Calculations on the (001) face of Bi2MgS4 (space group C2/m, monoclinic) (terminated by S over Bi, from the bulk band edges) with DFT-HSE06 yield an electron affinity χ of 3.38 eV.
Calculations on the (11-20) face of rhombohedral iron(III) fluoride (space group R-3c, rhombohedral) (terminated by 2 F over F, from the bulk band edges) with r²SCAN+U yield an electron affinity χ of 7.00 eV.
Measurements on Zn2SnO4 (Fd-3m) find an electron affinity of 4.1 eV. Calculations on the (110) surface of inverse spinel Zn2SnO4 (space group Imma) (ending in half a plane of Zn over ZnSnO4, from the bulk band edges) with DFT-HSE06 yield an electron affinity χ of 4.15 eV.
Calculations on the (01-12) surface of LuNb6Cl18 (space group R-3) (ending in 2 Cl over Cl, from the bulk band edges) with DFT-HSE06 yield an electron affinity χ of 4.78 eV.
With DFT-HSE06, we obtain for the (010) surface of BiZn2VO6 (space group P-1) (ending in ZnO over O, from the bulk band edges) an electron affinity χ of 3.25 eV.
Calculations on the (101) face of CrTaF6 (space group I4/mmm, tetragonal) (terminated by Cr over 2 F, from the bulk band edges) with DFT-HSE06 yield an electron affinity χ of 2.82 eV.
With r²SCAN+U, we obtain for the (010) face of BiMnVO5 (space group P-1, triclinic) (terminated by O over V, from the bulk band edges) an electron affinity χ of 4.89 eV.
With r²SCAN+rVV10, we obtain for the (100) face of C7H9BrCuN (space group C2/c, monoclinic) (terminated by Cu over H, from the bulk band edges) an electron affinity χ of 2.87 eV.
With DFT-HSE06, we obtain for the (01-1) face of aluminum vanadate (space group P-1, triclinic) (terminated by O over 2 O, from the bulk band edges) an electron affinity χ of 3.81 eV.
Calculations on the (10-11) face of hexagonal elpasolite Cs2NaAlF6 (space group R-3m, rhombohedral) (terminated by 2.5 F (out of 3 F) over Cs, from the bulk band edges) with DFT-HSE06 yield an electron affinity χ of -0.36 eV.
Calculations on the (001) face of Sr3Fe2WO9 (space group C2/m, monoclinic) (terminated by a half-occupied layer of Fe2O2 over O, from the bulk band edges) with r²SCAN+U yield an electron affinity χ of 3.16 eV.
With r²SCAN+U+rVV10, we obtain for the (001) face of chromium(II) bromide (space group C2/m, monoclinic) (terminated by Br over Cr, from the bulk band edges) an electron affinity χ of 4.25 eV.
With DFT-r2SCAN, we obtain for the (210) face of ordered Mg0.25Cd0.75O (space group P-43m, cubic) (terminated by Cd (out of MgCd) over O, a half-occupied layer of Cd and O, from the bulk band edges) an electron affinity χ of 4.62 eV.
With DFT-HSE06, we obtain for the (001) surface of Cu2BeSnS4 (space group I-42m) (ending in half a plane of Cu over 2 S, from the bulk band edges) an electron affinity χ of 4.07 eV.
Calculations on the (010) face of Y2MgVO6 (space group P2_1/c, monoclinic) (terminated by 2 O over Y, from the bulk band edges) with r²SCAN+U yield an electron affinity χ of 4.01 eV.
Calculations on the (001) face of antipovite (Cu5O2(PO4)2) (terminated by 2 O over Cu, from the bulk band edges) with DFT-HSE06 yield an electron affinity χ of 4.59 eV.
With r²SCAN+rVV10, we obtain for the (001) surface of Zn(NO3)2·2H2O (space group P21/c) (ending in 2 O over N, from the bulk band edges) an electron affinity χ of 4.82 eV.
Calculations on the (110) surface of Sr2BiGaO6 (space group I4/m) (ending in half a plane of Sr2O2 over O, from the bulk band edges) with DFT-r2SCAN yield an electron affinity χ of 4.25 eV.
Calculations on the (110) face of K2PtCl6-type rubidium hexachlorozirconate (terminated by a half-occupied layer of Cl over Rb2ZrCl2, from the bulk band edges) with DFT-HSE06 yield an electron affinity χ of 3.39 eV.
With r²SCAN+rVV10, we obtain for the (-111) surface of BaSb2F12 (space group P-1) (ending in F over half a plane of F, F, Sb, F, 2 F and Ba, from the bulk band edges) an electron affinity χ of 4.89 eV.
Calculations on the (20-1) face of Ni2PtS6 (space group C2/m, monoclinic) (terminated by 3 S over Ni2Pt, from the bulk band edges) with DFT-HSE06 yield an electron affinity χ of 5.34 eV.
Calculations on the (010) face of Cs2Al2As2O7 (space group Imm2, orthorhombic) (terminated by a half-occupied layer of Cs2O over AlO, from the bulk band edges) with DFT-r2SCAN yield an electron affinity χ of 0.80 eV.
With r²SCAN+rVV10, we obtain for the (11-1) surface of Bi4Sb2S9 (space group C2/c) (ending in half a plane of Bi2S2 over S, from the bulk band edges) an electron affinity χ of 3.77 eV.
With DFT-HSE06, we obtain for the (11-1) face of Na4P4O8N4H4·2H2O (space group C2/c, monoclinic) (terminated by H (out of PONH3) over OH (out of NaO2NH2), H (out of NaO2H), O, NaO2 (out of NaO2H), NaONH (out of NaO2NH2), PH, Na, PONH2 (out of PONH3) and NaPO, from the bulk band edges) an electron affinity χ of 0.35 eV.
With DFT-HSE06, we obtain for the (102) face of BiCuSe2 (space group Pnma, orthorhombic) (terminated by Se over 2 Cu, from the bulk band edges) an electron affinity χ of 4.23 eV.
Calculations on the (110) surface of KSm(SO4)2·H2O (space group P21/c) (ending in O over KO and KH, from the bulk band edges) with DFT-r2SCAN (remark: 4f levels left out) yield an electron affinity χ of 1.02 eV.
With DFT-r2SCAN, we obtain for the (001) face of Cu4TiS4 (space group I-42m, tetragonal) (terminated by Cu over 2 S, from the bulk band edges) an electron affinity χ of 4.58 eV.
Calculations on the (11-1) face of Al2Si2O7 (space group C2/c, monoclinic) (terminated by 2 O over AlO, from the bulk band edges) with DFT-r2SCAN yield an electron affinity χ of 2.33 eV.
With DFT-HSE06, we obtain for the (100) face of C8H9CoNO6 (space group P-1, triclinic) (terminated by H (out of CH) over O, H, H, O, H, HN, O, CoH, C (out of CH) and HO, from the bulk band edges) an electron affinity χ of 2.12 eV.
Calculations on the (110) surface of Al2BiAs (space group I-42d) (ending in Al over BiAs, from the bulk band edges) with r²SCAN+rVV10 yield an electron affinity χ of 3.71 eV.
Calculations on the (110) surface of tetragonal SrZrO3 (space group I4/mcm) (ending in O over Zr2O2, from the bulk band edges) with DFT-r2SCAN yield an electron affinity χ of 1.72 eV.
With DFT-HSE06, we obtain for the (0001) surface of Ba4HfRu3O12 (space group R-3m) (ending in 3 O over Ba and Ru, from the bulk band edges) an electron affinity χ of 4.03 eV.